Calculated properties

Calculations on aluminum-site vanadium in hexagonal BABF [P-62c, #190] with DD-RSH-CAM yield a transition level above valence band (+2/+1) of 1.90 eV, a transition level below conduction band (+2/+1) of 9.05 eV, a transition level above valence band (+1/0) of 3.99 eV, a transition level below conduction band (+1/0) of 6.96 eV, a transition level above valence band (0/-1) of 7.20 eV and a transition level below conduction band (0/-1) of 3.75 eV.

Calculations on Sc on Hf's site in monoclinic HfO2 [P21/c] with HSE06 hybrid DFT yield a transition level above valence band (0/-1) of 0.56 eV and a transition level below conduction band (0/-1) of 5.13 eV.

With r2SCAN meta-GGA, we obtain for cubic Cu2ZnO4 [Fd-3m, #227] a net moment of 0.57 μB/atom.

Calculations on cadmium-site neodymium in cubic ordered Mg0.25Cd0.75Te [P-43m, #215] with r2SCAN+rVV10 with HSE06 band edges (remark: 4f levels left out) yield a transition level above valence band (+1/0) of 1.98 eV and a transition level below conduction band (+1/0) of 0.02 eV.

With HSE06 hybrid DFT, we obtain for an interstitial hydrogen atom in zincblende zinc telluride a transition level above valence band (+1/-1) of 1.15 eV and a transition level below conduction band (+1/-1) of 1.17 eV.

With r2SCAN+rVV10, we obtain for tetragonal Ag2InAlSe4 (101) [I-4, #82] (terminated by Ag over Se, from the bulk band edges) an electron affinity of 4.64 eV.

Calculations on monoclinic WO(SO4)2 [P2_1/c, #14] with r2SCAN+rVV10 yield a nearest neighbours (S–O) of 1.41 Å and a nearest neighbours (W–O) of 1.67 Å.

With HSE06 hybrid DFT, we obtain for the magnesium–hydrogen complex (Mg(Al)–H(i)) in wurtzite aluminum nitride [P6_3mc, #186] a transition level above valence band (+1/0) of 0.12 eV, a transition level below conduction band (+1/0) of 5.48 eV, a transition level above valence band (0/-2) of 4.01 eV and a transition level below conduction band (0/-2) of 1.59 eV.

With r2SCAN meta-GGA, we obtain for orthorhombic Sr3Hf2O7 (001) [Ccce, #68] (terminated by 2 O over Sr3Hf2O3) a surface energy of 1.18 J/m2.

With r2SCAN+rVV10 with HSE06 band edges, we obtain for an erbium vacancy in orthorhombic CsErZnSe3 [Cmcm, #63] (remark: further charges may be stable) a zero phonon line (electron capture at charge -2) of 1.43 eV, a relaxation energy (electron capture at charge -2) of 0.47 eV, a mean phonon energy (electron capture at charge -2) of 17 meV, a lower bound on the Huang Rhys factor (electron capture at charge -2) of 27.1, a classical barrier to nonradiative capture (electron capture at charge -2) of 0.48 eV and an emission peak if radiative (electron capture at charge -2) of 0.96 eV.

With r2SCAN+U, we obtain for monoclinic Ba2W3O10 (001) [C2/m, #12] (terminated by a half layer of O over WO2) a filled surface states above valence top of 0.11 eV and a tensile surface stress averaged over directions of 1.0 N/m.

Calculations on Heusler LuPd2In (100) [Fm-3m, #225] (terminated by 2 Pd over LuIn and, on the other side, terminated by LuIn over 2 Pd) with r2SCAN meta-GGA yield a mean surface energy of 1.53 J/m² and a mean tensile surface stress averaged over directions of 1.6 N/m.

Calculations on Ba vacancy in BaS2O7 [P-1] (site 1h at 0.5 0.5 0.5) with r2SCAN with HSE06 band edges (remark: further charges may be stable; From another starting structure this defect rearranged the whole cell, so a lower form exists, its energies are upper limits, and its levels may be wrong) yield a zero phonon line (electron capture at charge -1) of 3.85 eV, a relaxation energy (electron capture at charge -1) of 1.68 eV, a mean phonon energy (electron capture at charge -1) of 91 meV, a classical barrier to nonradiative capture (electron capture at charge -1) of 0.70 eV, an emission peak if radiative (electron capture at charge -1) of 2.17 eV and an emission width at 300 K (electron capture at charge -1) of 0.95 eV.

Calculations on the sulfur–tin complex (S(O)–Sn(Ga)) in monoclinic gallium oxide with r2SCAN meta-GGA yield a binding energy (positive if they attract) (S_O(+2) + Sn_Ga(+1) → S_O–Sn_Ga(+3)) of -0.97 eV and a binding energy (positive if they attract) (S_O(0) + Sn_Ga(+1) → S_O–Sn_Ga(+1)) of -0.19 eV.

With r2SCAN with HSE06 band edges, we obtain for silicon-site aluminum in thortveitite-type lutetium pyrosilicate (optimal growth conditions for forming the defect) a formation energy with Fermi level in mid gap of 0.27 eV.

With r2SCAN with HSE06 band edges, we obtain for oxygen-site nitrogen in double perovskite Sr2InTaO6 (Wyckoff position 4e (0.26, 0.71, 0.04), at the chemical potential limit most favorable to the defect) a formation energy with Fermi level at valence band top (charge +3) of -1.42 eV, a formation energy with Fermi level at valence band top (charge +2) of -0.59 eV, a formation energy with Fermi level at valence band top (charge +1) of 1.22 eV, a formation energy with Fermi level at valence band top (charge 0) of 2.81 eV and a formation energy with Fermi level at valence band top (charge -1) of 4.91 eV.